DFT results

## (11$\bar{2}$0)-oriented Ge$_{2}$SiC surface in P3m1, slab thickness = 7.0 Å
DFT-LDA results
theoretical bandgap: 0.24 eV

## MgPbSSe in R3m
GGA-PBE results
m$_{h}$* (harmonic average over directions): 0.301 mₑ

## (100)-oriented FeB-type hafnium monosilicide surface, slab thickness = 13.6 Å
r2SCAN meta-GGA results
surface energy γ: 2.62 J m-2

## BaHfSbBi in R3m, neutral Sb vacancy, 28-atom cell
GGA-PBEsol results
density of states N(E) averaged over approximately E$_{F}$ ± 0.4 eV: 0.398 states/eV per atom

## (110)-oriented FeIrAl$_{2}$ surface in Fm$\bar{3}$m, slab thickness = 8.3 Å
vdW-DF-cx results
remark: doubtful: it includes the strain energy of another functional's geometry
surface energy γ: 2.61 J m-2

## Ba$_{3}$CaF$_{4}$Cl$_{4}$ in I4mm, $\mathrm{V_{Cl}}^{×}$ (13-fold site), pure-element reservoirs, 24-atom supercell
r2SCAN+D4 results
E$_{f}$: 5.01 eV

## (11$\bar{2}$0)-oriented CaCd$_{2}$P$_{2}$ surface in P$\bar{3}$m1, slab thickness = 4.3 Å
GGA-PBE results
electron affinity (EA): 3.55 eV

## zinc tin nitride (ZnSnN$_{2}$) in P3m1, (11$\bar{2}$0) surface, slab thickness = 3.4 Å
RPBE results
E$_{vac}$ − E$_{VBM}$: 5.15 eV